Computed values

the gas-phase reaction Ru(cyclo[CHCHCHCHN])(EtCp) + C6H5OH → Ru(OC6H5)(EtCp) + cyclo[CHCHCHCHNH], second reactant: a molecular model of a phenolic hydroxyl; surface modeled: an oxidised carbon mask, or a resist
functional: ωB97M-V//ωB97X-D3(BJ)
remark: not checked against measurements; the saddle lies below the separated products
Δ‡H at 298 K (singlet PES, referenced to separated reactants): 90.6 kJ mol⁻¹

the gas-phase reaction InEt2(hmds) + HF → InEtF(hmds) + C2H6, hmds: bis(trimethylsilyl)amido
functional: CCSD(T)//PBE0-D3(BJ)
remark: not checked against measurements; the barrier from the reactants' complex may be much higher
one-step barrier height in enthalpy at 298 K with respect to the free reactants: 24.2 kJ mol⁻¹

gas-phase reaction Zr(NEt2)(OMe)3 → ZrH(OMe)3 + EtN=CHMe
functional: ωB97M(2)//PBE0-D3(BJ)
remark: not checked against measurements; the saddle lies below the separated products
ΔH^‡(298 K), single step: 155.3 kJ mol⁻¹

gas-phase reaction Ti(NiPr2)4 → TiH(NiPr2)3 + iPrN=CMe2
functional: ωB97M(2)//PBE0-D3(BJ)
remark: not checked against measurements
ΔH^‡(298 K), single step: 193.6 kJ mol⁻¹